Calculated properties

Task: estimate the HSE06 hybrid DFT result for monoclinic Be$_2$CoBr$_6$ in C2/c.
Answer: calculated bandgap 3.96 eV